The type A step (close-packed edge, {100}-type riser) between (111) terraces of metallic lead (Pb) [Fm-3m] (Pb atom coordinated by 10 atoms within 4.18 Å, non-reconstructed (223) vicinal with single-height steps separating terraces of width 14.1 Å) was studied in PBEsol, where its displacement Δz from the ideal bulk site along the outward normal of the vicinal surface equals 0.05 Å and its average bond length change relative to bulk equals -0.4 %.
Within r2SCAN, the (001) facet of molybdenum disilicide (MoSi$_{2}$) [I4/mmm] (C11b structure, 15.6 Å slab, Si-terminated on both sides, cleaved at the 1.33 Å interlayer spacing, relaxed in a 1×1 cell, topmost Si atom) is found to have an outward relaxation relative to the bulk-terminated position of -0.11 Å, a lateral displacement relative to the bulk-terminated position of 0.00 Å, a q$_{Bader}$ of -0.07 e and a nearest-neighbour Si-Si distance of 2.486 Å.
Within r2SCAN, the (111) facet of barium fluoride (BaF$_{2}$) [Fm-3m] (fluorite-type structure, 17.9 Å slab, relaxed in the 1×1 cell, cut between atomic planes 1.79 Å apart, with F outermost on both sides, for the Ba atom 0.80 Å below the outermost atom) is found to have an outward relaxation relative to the bulk-terminated position of -0.02 Å, a lateral displacement relative to the bulk-terminated position of 0.00 Å, a q$_{Bader}$ of 1.72 e and a d$_{min}$(Ba-F) of 2.651 Å.
The B step (close-packed, with a triangular microfacet) on the (111) surface of NiSi2 (fluorite structure, unreconstructed, terrace ending in a whole Si-Ni-Si layer, one layer high, from the vicinal (221) surface with terraces 11.0 Å wide, lowest-energy edge termination in PBEsol at midway chemical potentials, whose least coordinated atom is Ni with 6 neighbours, stoichiometric, mean over the Si atoms with 6 neighbours within 2.80 Å) was studied in PBEsol, where its displacement Δz from the ideal bulk site along the outward normal of the vicinal surface equals -0.15 Å and its average bond length change relative to bulk equals -1.8 %.
Within PBEsol, the B step (close-packed, with a triangular microfacet) on the (111) surface of Ir [Fm-3m] (unreconstructed, one layer high, from the vicinal (331) surface with terraces 5.5 Å wide, for the Ir atom with 11 neighbours within 3.25 Å) is found to have a displacement Δz from the ideal bulk site along the outward normal of the vicinal surface of 0.06 Å, an average bond length change relative to bulk of 0.0 % and an occupied d-band center relative to the Fermi level of -3.61 eV.
Within PBEsol, a kink in the A-type step on the (111) surface of rhodium metal (Rh) [Fm-3m] (for the rhodium atom having 8 neighbors in a 3.20 Å radius, on the unreconstructed high-index (9 7 13) face with one kink every 6.7 Å and 8.9 Å wide terraces) is found to have a displacement Δz from the ideal bulk site along the outward normal of the vicinal surface of -0.10 Å, an average bond length change relative to bulk of -1.3 % and an occupied d-band center relative to the Fermi level of -2.48 eV.
Within r2SCAN, the (110) facet of lead(II) sulfide (PbS) [Fm-3m] (slab thickness: 16.9 Å, surface cell: 1×1 (relaxed), spacing of the cleaved atomic planes: 2.11 Å, termination: Pb/S on each side, site: outermost Pb) (remark: may depend on the slab's thickness) is found to have an outward relaxation relative to the bulk-terminated position of -0.08 Å, a lateral displacement relative to the bulk-terminated position of 0.49 Å, a q$_{Bader}$ of 0.98 e and a d$_{min}$(Pb-S) of 2.69 Å.
Within PBEsol, the surface step with line direction [1-10] on the (110) plane of nickel monoaluminide (NiAl) [Pm-3m] (unreconstructed single-layer step, vicinal (3 3 -1) surface, terrace width 8.6 Å, second most stable edge termination in PBEsol at mid-range chemical potentials, lowest-coordinated atom Ni (CN 7), deficit of 0.5 Al atoms per period relative to bulk and terraces, for the Al atom with CN 10 (cutoff 2.98 Å)) is found to have a displacement Δz from the ideal bulk site along the outward normal of the vicinal surface of 0.09 Å and an average bond length change relative to bulk of 0.5 %.